First-principles data

Hf3CoGe2 (Pnma) by PET-OMat-S (machine-learned potential) (remark: without LO-TO splitting) => highest optical phonon frequency at Γ 286 cm⁻¹
CuRhGe (P-62m) by DFT (r2SCAN) (remark: doubtful: two programs disagree under PBEsol) => lattice constant c 3.320 Å
Ta2NbSi2(100) surface (P4/mbm), 13.4 Å film by DFT (r2SCAN) => surface energy γ 2.57 J m⁻²
Al2Ge2O7 (C2/c) by DFT (PBEsol) => formation energy per atom -2.36 eV/atom
CaBiS2Br(010) surface (C2/m), 8.0 Å film by HSE12 => conduction band minimum below the vacuum level 3.18 eV
FeCo2Ni2 (I4mm) by PBEsol+SOC => density of states within about 0.4 eV of the Fermi energy 1.135 states/eV per atom, largest single-site spin moment (m_max) 2.572 Bohr magnetons, max. abs. orbital moment on a single atom 0.077 Bohr magnetons
In2HfO5 (Cmcm) by MVS => effective mass of electrons 0.36 m_0
K2TlVSe4(100) surface (I-42m), 7.8 Å film by DFT (LDA) => ionisation energy 5.71 eV
In3Al5N8 (Cm), Sn substituting for Al (site 4 of 5), 1 in 10 by HLE17 (remark: doubtful) => net spin magnetization integrated over the cell 0.333 Bohr magnetons, largest single-site spin moment (m_max) 0.049 Bohr magnetons
VNiGe(001) surface (P21/m), 20.1 Å film by DFT (PBEsol) => vacuum work function 4.36 eV
SrCu2Al3 (P6/mmm) by hybrid DFT (HSE06) => calculated band gap Eg 0.00 eV
CuPtSb(010) surface (Cmce), 12.0 Å film by DFT (r2SCAN) => surface energy γ 0.91 J m⁻²
Ag4B4TeSSe6 (P1) by DFT (r2SCAN) => median ħω of optical transitions 5.053 eV, ΔE_mix vs. P1 Ag2B2SSe3 and P1 Ag2B2TeSe3 -1.863 meV/atom
NbPt2 (Immm), Ga substituting for Pt, 1 in 18 by hybrid DFT (HSE06) => substitution energy 0.33 eV
Pt2NiAg(11-20) surface (R-3m), 4.1 Å film by hybrid DFT (HSE06) (remark: doubtful: it includes the strain energy of another functional's geometry) => surface energy γ 1.70 J m⁻²
Sr2Cu3Al6 (P-62m) by r2SCAN+D3(BJ)-ATM => mean atomic volume 19.6 A^3/atom
BaRhPt2Ga4 (R-3m), Cu substituting for Rh, 1 in 4 by hybrid DFT (HSE06) => substitution energy 1.17 eV
InAl5Sb6 (P3m1), Sn substituting for In, 1 in 4 by DFT (PBEsol) => substitution energy 0.84 eV
stannite Cu2ZnGeS4 (I-42m), substitutional C impurity at the Zn site, 1 in 5 by hybrid DFT (HSE06) (remark: doubtful) => calculated widest band gap in the vicinity of the Fermi level 0.607 eV [observed: undoped Cu2ZnGeS4 (stannite, I-42m): band gap = 2.25 eV (300 K, direct)]
CuNb2O6(100) surface (P-1), 10.9 Å film by hybrid DFT (HSE06) (remark: not the ground state) => conduction band minimum below the vacuum level 4.20 eV
MgPdF6(10-10) surface (R-3), 4.3 Å film by r2SCAN+D3(BJ)-ATM => surface energy γ 0.92 J m⁻²
ZrTi2N3 (P-3m1), Mn substituting for Ti (site 1 of 2), 8.33% Mn by DFT (PBEsol) => cell length a 3.062 Å, lattice constant c 14.99 Å, average nearest-neighbor distance at the 6-coordinate dopant site 2.146 Å, relative change in mean atomic volume 0.149 %
NiZn5 (Amm2) by HSEsol+SOC => density of states within about 0.4 eV of the Fermi energy 0.247 states/eV per atom
HfN (P63/mmc), neutral Hf vacancy, 36-atom cell, Hf-rich by DFT (PBEsol) => defect formation enthalpy ΔHf 4.07 eV